Simulation summary

When an O atom (bonded to 1 In, 1 Ga and 1 Zn; 3.02 Å from the defect) at an O vacancy (charge +2; the missing O was bonded to 2 In and 1 Ga; nearest metals In at 2.4 Å, Ga at 2.5 Å, In at 2.6 Å, Ga at 3.2 Å and In at 3.4 Å) in low-density a-InGaZnO₄ (ρ = 5.24 g/cm³) is calculated with HSE06 on r2SCAN geometries (remark: such values missed their lab check; a learned potential made the glass), the quadrupole coupling C_Q of ¹⁷O is 5.58 MHz.